Q: What does PET-OMat-S (machine-learned potential) give for Rb₂SrCaP₂ [P4̄m2, no. 115]?
A: The bulk modulus is 21 GPa.

Task: estimate the LDA result for ZrTaNbN [P4mm] (1 + 1 superlattice).
Answer: optical reflectance for 589 nm light 57.09 %, n at 589 nm 2.482, extinction coefficient κ (λ = 589 nm) 3.319, n at 193 nm 1.566 and extinction coefficient κ (λ = 193 nm) 2.187

Q: What does r2SCAN give for La2VWN4 [Pmma] (2 + 2 superlattice)?
A: The volume is 14.0 A^3/atom.

Task: estimate the PBEsol result for Ti₂MoCu [P4/mmm, no. 123].
Answer: formation energy per atom -0.14 eV/atom